DFT results

Q: What does DFT-PBEsol give for rhenium incorporated on the antimony sublattice (site 2 of 3) in SbTe (P-3m1) (1 in 18)?
A: The calculated electronic gap between occupied and empty levels is 0.000 eV.

Q: What does r2SCAN0 give for a neutral oxygen interstitial in TiSiO$_{4}$ (titanium orthosilicate) (P-42$_{1}$m) (48-atom cell)?
A: The calculated largest energy gap near the Fermi level is 4.681 eV and the calculated electronic gap between occupied and empty levels is 4.681 eV.

Q: What does DFT-r2SCAN give for Cu$_{2}$FeSnS$_{4}$ (copper iron tin sulphide) (P-42m)?
A: The net spin moment is 0.50 Bohr magnetons per atom.

Task: estimate the DFT-HSE06 result for W substituting for Nb in VTa2NbC4 (R-3m) (1 in 4).
Answer: substitutional energy 1.78 eV

Q: What does DFT-PBEsol give for KCsSiF$_{2}$Br$_{2}$Cl$_{2}$ (F222)?
A: The electron effective mass is 0.57 mₑ.

Task: estimate the r2SCAN+rVV10 result for the (100) surface of NiTaGe (Pnma) (9.3 Å film).
Answer: average DOS within approximately ±0.2 eV of the Fermi level 0.863 states/eV per atom

Task: estimate the N12-SX result for the (11-20) surface of layered RhLiO$_{2}$ (9.1 Å film).
Answer: calculated bandgap energy 1.10 eV

Q: What does DFT-HSE06 give for Al$_{2}$Li$_{2}$SeS$_{3}$ (C2)?
A: The average volume per atom is 20.5 Å^3/atom.

Q: What does HISS+SOC give for the (001) surface of Na4UO5 (I4/m) (4.6 Å film)?
A: The electron affinity (EA) is 1.08 eV.

Q: What does MACE-MPA-0 (machine-learned potential) give for FeMn$_{3}$B$_{2}$C$_{2}$ (Pm) (remark: doubtful: it relaxed to a cell whose proportions differ from the given one's by over 8%)?
A: The VRH shear modulus G is 128.6 GPa, the VRH Young's modulus is 323.5 GPa, the highest zone-center phonon frequency of the computed cell is 601.6 cm⁻¹, the energy of mixing ΔE$_{mix}$ (reference states: Mn$_{3}$FeB$_{4}$ and Mn$_{3}$FeC$_{4}$, both in space group Pm) is 39.50 meV per atom, the ν$_{H}$ is 0.258 and the aggregate compressional wave velocity V$_{P}$ is 7.255 km/s.

Task: estimate the HISS result for CuSO$_{4}$ (cupric sulfate) (P2$_{1}$/m) (remark: not the ground state).
Answer: calculated bandgap energy 4.41 eV

Q: What does DFT-r2SCAN give for Ge substituting for Al in HAlSO5 (C2/c) (1 in 4)?
A: The unit cell dimension a is 7.248 Å, the cell length b is 7.086 Å, the cell length c is 7.118 Å, the mean dopant–neighbour distance over the 6 closest atoms is 2.067 Å and the volume change per atom is 3.488 %.

Task: estimate the DFT-PBEsol result for rhodium incorporated on the iron sublattice in cubic perovskite strontium ferrate(IV) (Pm-3m) (12.5% Rh).
Answer: average DOS within approximately ±0.4 eV of the Fermi level 0.299 states/eV per atom, spin polarization around the Fermi energy -4.82 %, net μ$_{spin}$ per cell 24.04 Bohr magnetons and maximum local spin moment 2.693 Bohr magnetons

Task: estimate the DFT-r2SCAN result for a neutral iron-on-zirconium antisite defect in FeZr (Pm-3m) (32-atom cell).
Answer: mean radial shift ⟨Δr⟩ of the defect's first neighbours (negative if inward) -0.083 Å and greatest distance moved by any host atom 0.083 Å

Q: What does DFT (LDA) give for a neutral zinc interstitial in Zn$_{4}$S$_{3}$Te (Amm2) (32-atom cell)?
A: The calculated largest energy gap near the Fermi level is 0.434 eV and the calculated electronic gap between occupied and empty levels is 0.434 eV.

Task: estimate the DFT-HSE06 result for the (110) surface of InNiPdY (F-43m) (7.0 Å film).
Answer: WF 3.63 eV

Task: estimate the HISS result for the (11-20) surface of AlGa$_{2}$Ni$_{4}$Y (R-3m) (6.0 Å film).
Answer: WF 4.48 eV

Task: estimate the DFT-r2SCAN result for a neutral Ni vacancy (site 1 of 4) in Zr2FeNi9 (P4/mmm) (48-atom cell).
Answer: mean radial shift ⟨Δr⟩ of the defect's first neighbours (negative if inward) -0.024 Å and greatest distance moved by any host atom 0.035 Å

Task: estimate the DFT-r2SCAN result for tetragonal Zr-Pt-Al-Bi compound Zr2Pt2AlBi (1 1 0) (I-42d) (d_slab = 11.2 Å).
Answer: electron affinity (EA) 3.92 eV

Q: What does DFT-PBEsol give for the (100) surface of TiSrN$_{2}$ (P4/nmm) (13.5 Å film)?
A: The ionization energy is 3.49 eV.

Q: What does PET-OMat-S (machine-learned potential) give for Pt$_{2}$Ta$_{5}$Ti (P-4m2)?
A: The average volume per atom is 17.2 Å^3/atom.

Task: estimate the DFT-r2SCAN result for the neutral tellurium vacancy (site 2 of 2) in PdBaTe (P-6m2) (36-atom cell).
Answer: mean radial shift ⟨Δr⟩ of the defect's first neighbours (negative if inward) 0.174 Å and greatest distance moved by any host atom 0.174 Å

Task: estimate the DFT (LDA) result for the (001) surface of MnAlSi (P4/nmm) (11.4 Å film) (remark: doubtful: it includes the strain energy of another functional's geometry).
Answer: surface formation energy 1.94 J/m²

Q: What does DFT-HSE06 give for the neutral aluminum vacancy in AlLa$_{2}$Si (Pmc2$_{1}$) (32-atom cell, from the pure elements) (remark: doubtful: it includes the strain energy of another functional's geometry)?
A: The energy of formation is 1.88 eV.

Q: What does DFT-HSE06 give for Ni$_{3}$PtSi$_{4}$ (P2$_{1}$/m) (remark: doubtful: it includes the strain energy of another functional's geometry)?
A: The enthalpy of formation is -0.59 eV atom⁻¹.

Q: What does optB86b-vdW give for the neutral silicon vacancy (14-fold site) in Ni$_{2}$TaTiSi$_{2}$ (Amm2) (24-atom cell, from the pure elements) (remark: doubtful: it includes the strain energy of another functional's geometry)?
A: The energy of formation is 2.05 eV.

Q: What does HSE12 give for the (110) surface of AuNiPd$_{2}$ (P4/mmm) (3.9 Å film) (remark: doubtful: the cells may be in different spin or electronic states, so their differences needn't come from the stated change)?
A: The net spin moment is 0.45 Bohr magnetons per atom.

Q: What does DFT-PBEsol give for InAgAuPd (I-4m2)?
A: The average volume per atom is 16.9 Å^3/atom.

Task: estimate the DFT (LDA) result for Bi substituting for Ti (11-fold site) in Ti2Sn (P63/mmc) (1 in 24) (remark: doubtful: it includes the strain energy of another functional's geometry).
Answer: substitutional energy 2.98 eV

Task: estimate the DFT-r2SCAN result for a neutral Cu vacancy in Pt2CuAl (I4/mmm) (32-atom cell).
Answer: average DOS within approximately ±0.4 eV of the Fermi level 0.262 states/eV per atom

In experiments on CuInS2 (chalcopyrite, I-42d), the electron affinity is 4.04 eV.
Task: estimate the DFT-HSE06 result for the (010) surface of CuInS2 (Pna21) (7.7 Å film).
Answer: electron affinity (EA) 4.02 eV

Task: estimate the DFT-r2SCAN result for carbon incorporated on the germanium sublattice in thortveitite-type scandium digermanate (1 in 6).
Answer: substitutional energy 3.25 eV